Compound, Symmetry, Method, Result
Sr3Nb4Zn10 intermetallic, "P-6m2, no. 187", r2SCAN+rVV10, V/N 21 Å^3/atom
Ni2TiSb, Fm-3m, r2SCAN, net magnetic moment μ 0.0 Bohr magnetons per atom